First-principles data

KGeAs [R3m] was studied in r²SCAN, where its calculated density equals 3.781 g/cm3, its ⟨d_NN⟩ equals 2.815 Å, its a equals 3.876 Å, its length of lattice vector c equals 18.90 Å and its average nearest-neighbor distance at the 3-coordinate As site equals 2.542 Å.
MnCuGa [P63/mmc] (+1.6% biaxial strain in the (11-20) plane) was studied in r²SCAN, where its net magnetization equals 1.22 Bohr magnetons per atom.
Within PET-MAD-S 1.6 (machine-learned potential), B₇P₂As₃Sb₂ [R3m] (+2.4% biaxial strain in the (11-20) plane) is found to have a total energy per atom referenced to zero strain of 16.21 meV/atom and an average of the two in-plane principal stresses (tension taken as positive) of 7.291 GPa.
Ta2Nb4CN2 [C2] was studied in GGA-PBEsol, where its volume per atom equals 13.3 Å³/atom.
CdAs₂ [I4₁22] (at 4.5 GPa) was studied in AM05, where its volume per atom equals 22.8 Å³/atom.
AlBN₂ [Pmn2₁] (-1.5% biaxial strain in the (001) plane) was studied in r²SCAN, where its longest N bond length in the first coordination shell equals 1.855 Å and its strain component in the direction normal to (001) equals 0.975 %.
SiO₂ [C222₁] was studied in r²SCAN, where its lowest zone-center optical phonon frequency (negative if imaginary) equals 51.93 1/cm.
Within r²SCAN+D3(BJ), Ag₂TeI₆ [R3̄] (remark: without LO-TO splitting) is found to have a highest-frequency Γ mode without LO–TO splitting of 152 1/cm.
Within r²SCAN+D3(BJ), PbMnBr₂I₂ [C2/m] is found to have a ΔH_f of -1.17 eV per atom.
Within GGA-PBEsol, InAu₂AsS₄ [P1] (on the lattice of InAu2AsSe4) (remark: doubtful) is found to have a ⟨d_NN⟩ of 2.319 Å.
Co₂NiAl [P4/mmm] (at 12 GPa) was studied in GGA-PBEsol, where its net magnetization equals 0.66 Bohr magnetons per atom.
Within PET-OMat-S (machine-learned potential), CaMgAgLa [F-43m] is found to have a volume per atom of 28.8 Å³/atom.
Ta₄Zr₂C₃ [P31m] was studied in DFT-LDA, where its near-Fermi-level density of states (DOS, window half-width ≈ 0.2 eV) equals 0.775 states/eV per atom.
Within LDA+SOC, MgNiO₂ [P4/mmm] is found to have a near-Fermi-level density of states (DOS, window half-width ≈ 0.2 eV) of 0.442 states/eV per atom and a maximum site-projected spin moment of 0.000 μ_B.
Within DFT-LDA, CuBTe₂ [I4̄2d] is found to have a Debye temperature from elastic wave velocities of 328.2 K.
Within PET-OMat-S (machine-learned potential), TaRu₄Al₃ [P4/mmm] (remark: without LO-TO splitting) is found to have a highest-frequency Γ mode without LO–TO splitting of 339 1/cm.
FrCs₃Br₄Cl₄ [Amm2] was studied in GGA-PBEsol, where its average distance between Cs and its 5 nearest neighbours equals 3.436 Å.
Within r²SCAN, TiIrSi [Pnma] is found to have a near-Fermi-level density of states (DOS, window half-width ≈ 0.4 eV) of 0.609 states/eV per atom, a shear modulus (VRH average) of 112.3 GPa, a VRH Young's modulus of 289.1 GPa, a Hill-averaged Poisson ratio of 0.287, a polycrystalline longitudinal sound velocity of 6.064 km s⁻¹ and an aggregate shear-wave velocity V_S of 3.312 km s⁻¹.
Within GGA-PBEsol, MnAl₅ [P6̄2m] (+1.5% biaxial strain in the (0001) plane) is found to have an average of the two in-plane principal stresses (tension taken as positive) of 3.826 GPa.
Ca3Al [Pm-3m] was studied in GGA-PBEsol, where its theoretical band gap equals 0.00 eV.
Within HSE, Mo2Sn3Ge [Fmm2] is found to have a near-Fermi-level density of states (DOS, window half-width ≈ 0.2 eV) of 0.243 states/eV per atom.
NaAuTe [P6₃mc] was studied in r²SCAN, where its theoretical band gap equals 0.00 eV.
Within PET-OMat-S (machine-learned potential), ε1-Cu₃Ge (+1.5% biaxial strain in the (001) plane) is found to have a volume per atom of 12.9 Å³/atom.
Within HSE, RhPd [P6̄m2] (remark: doubtful: a missing or small moment may come from starting with too little spin, or none) is found to have a near-Fermi-level density of states (DOS, window half-width ≈ 0.2 eV) of 1.254 states/eV per atom and a mean carrier speed at the Fermi energy of 3.941 10⁵ m/s.